Formula & Symmetry & Functional & Electron band mass [mₑ] \\
\hline
Se4O9 & R-3 & r2SCAN+D3(BJ) & 1.60 \\
Au3NbSe3Te & R3m & GGA-PBEsol & 0.23 \\
RbLiZn$_{3}$O$_{4}$ & Cm, No. 8 & r²SCAN & 0.31 \\
Pb$_{2}$Cl$_{5}$F & I4mm, No. 107 & HSE & 0.38 \\